{"compound": "AlN", "system": "defect pair of a N vacancy and a Ca substitutional on Al (V_N–Ca_Al), charge 0, atom: Ca with 4 N at 2.20 to 2.89 Å, part of the defect", "method": "r2SCAN ΔSCF", "remark": "such values missed their lab check, which had only other elements", "Ca 2p core-level shift with respect to Ca_Al in the -1 charge state [eV]": 1.01, "initial-state contribution to the Ca 2p core-level shift relative to substitutional Ca on the Al site in charge state -1 [eV]": 1.25, "final-state component of the Ca 2p CLS (vs. Ca_Al with q = -1) [eV]": -0.24}